{"formula": "Cu3ZnAl2", "sg": "Imma", "case": "(001) surface, 18.8 Å film", "xc": "HSE06", "remark": "doubtful: it includes the strain energy of another functional's geometry", "surface energy [J/m2]": 0.97}
{"formula": "ZrWTa2C4", "sg": "P-1", "xc": "r2SCAN", "calculated band gap [eV]": 0.00}
{"formula": "Cu3Au-type PtNi3", "case": "As substitutional on Pt, substitution level 1/8", "xc": "PBEsol", "density of states within about 0.4 eV of the Fermi level [states/eV per atom]": 1.523, "net spin moment of the cell [μB]": 15.4, "largest spin moment on one atom [μB]": 0.625}
{"formula": "HfSe3", "sg": "P21/m", "case": "Te substituting for Se (site 2 of 3), 1 in 24", "xc": "rVV10", "remark": "doubtful: the average over energy may be far from the value at the Fermi level itself, and can even change the other way", "density of states within about 0.4 eV of the Fermi level [states/eV per atom]": 0.149}
{"formula": "SnSSe", "sg": "C2/m", "xc": "HSE06+D3", "lattice constant a [Å]": 25.84, "lattice constant b [Å]": 3.733, "lattice constant c [Å]": 6.451, "density [g/cm³]": 5.062, "mean distance to the nearest neighbour [Å]": 2.608, "β of the conventional cell [°]": 104.3}
{"formula": "Ge3SSe5", "sg": "P31m", "xc": "LDA", "volume [Å³/atom]": 20.7}
{"formula": "SrCaRu2Ge2", "sg": "P4mm", "case": "neutral interstitial Ru, 24 atoms per supercell", "xc": "optB88-vdW", "density of states within about 0.4 eV of the Fermi level [states/eV per atom]": 0.510}
{"formula": "ZrFe4SiGe", "sg": "Cmmm", "xc": "r2SCAN", "density of states within about 0.4 eV of the Fermi level [states/eV per atom]": 0.652, "spin polarisation near the Fermi level [%]": -26.37, "largest spin moment on one atom [μB]": 2.616}
{"formula": "Zr3IrRhAuZn3", "sg": "P3", "case": "neutral Rh-on-Zr antisite, 27-atom cell", "xc": "AM05", "density of states within about 0.4 eV of the Fermi level [states/eV per atom]": 0.587}
{"formula": "Nb2VMo5", "sg": "I4/mmm", "case": "Ta substitutional on Nb, 12.5% Ta doping", "xc": "HSE06", "density of states within about 0.4 eV of the Fermi level [states/eV per atom]": 0.490}
{"formula": "MnHfAs2", "sg": "P-3m1", "xc": "PBEsol+DMFT", "largest lasting moment of a d shell in the paramagnet [μB]": 3.706, "largest instantaneous moment of a d shell [μB]": 3.838}
{"formula": "In3Te4", "sg": "R-3m", "xc": "r2SCAN+D3(BJ)", "lattice constant a [Å]": 4.284, "lattice constant c [Å]": 40.86, "observed": "a = 4.27, c = 40.9 Å (hR7)"}
{"formula": "Rh2O3(II)-type In2O3", "case": "(010) facet, 11.1 Å thick film", "xc": "SevenNet-0 (machine-learned potential)", "surface energy [J/m2]": 1.13}
{"formula": "BiVO4", "sg": "Pbcn", "case": "(010) surface, 5.9 Å film", "xc": "HSE06", "calculated smallest direct gap [eV]": 4.181}
{"formula": "ScSe2", "sg": "P-1", "case": "sheet, 1 layer", "xc": "SCAN+rVV10", "ionization potential [eV]": 6.37}
{"formula": "PbZnSeTe", "case": "sheet", "xc": "HSE06", "remark": "doubtful", "ionization potential [eV]": 6.15}